Calculated properties

Within DFT-PBEsol, Co6NiTa2V2 in P3m1 (-4.5% biaxial strain in the (0001) plane) is found to have a volume of 11.5 Å3/atom.
monoclinic MnIr<sub>2</sub> in C2/m was studied in DFT-PBEsol (remark: not the ground state; doubtful), where its wavenumber of the lowest-lying optical phonon at the Brillouin zone centre (negative if imaginary) equals 113.1 cm⁻¹.
MgHf4N5 in I4/m (-0.75% uniaxial strain along [001]) was studied in DFT-PBEsol, where its volume equals 11.1 Å3/atom.
tetragonal Sc<sub>5</sub>Co<sub>4</sub>Ge in P4/mmm was studied in DFT (LDA) (remark: doubtful), where its formation energy from the elements equals -0.48 eV/atom.
Within DFT-PBEsol, monoclinic Y<sub>3</sub>Cu<sub>2</sub>Pd<sub>2</sub>Ga<sub>4</sub> in Cm (biaxially strained by +3% in the (001) plane) is found to have a DOS within ~0.4 eV of E<sub>F</sub> of 0.603 states/eV per atom, a ΔE vs. the undeformed cell of 11.08 meV per atom and a ⟨σ<sub>∥</sub>⟩ (tension positive) of 3.218 GPa.
BaPt4Ag in F-43m was studied in DFT-PBEsol, where its K<sub>0</sub> equals 151 GPa.
Within PET-OMAD-S (machine-learned potential), rhombohedral Ti<sub>5</sub>Al<sub>2</sub>C<sub>3</sub> in R-3m (+1% [11-20] uniaxial strain) is found to have a ΔE vs. the undeformed cell of 1.048 meV per atom and a σ (uniaxial, tension positive) of 2.600 GPa.
trigonal Hg<sub>3</sub>Zn<sub>3</sub>SSe<sub>5</sub> in P3m1 (biaxially strained by +2.4% in the (0001) plane) was studied in DFT-PBEsol, where its volume equals 25.8 Å3/atom.
Within MACE-MPA-0 (machine-learned potential), HfTi3Se8 in C2/m (remark: without LO-TO splitting) is found to have a highest phonon wavenumber at q = 0 (without LO–TO splitting) of 235 cm⁻¹.
trigonal SrCa<sub>3</sub>Cu<sub>4</sub> in P3m1 (+2% [1-100] uniaxial strain) was studied in DFT-PBEsol, where its DOS within ~0.2 eV of E<sub>F</sub> equals 0.542 states/eV per atom, its ΔE vs. the undeformed cell equals 1.949 meV per atom and its σ (uniaxial, tension positive) equals 1.081 GPa.
YLuAu6 in Pmm2 (+1.5% uniaxial strain along [001]) was studied in DFT-HSE06, where its volume equals 19.6 Å3/atom.
Within SCAN, tetragonal BaPtCdGa<sub>2</sub> in I-4m2 (-0.75% [110] uniaxial strain) is found to have a DOS within ~0.2 eV of E<sub>F</sub> of 0.605 states/eV per atom.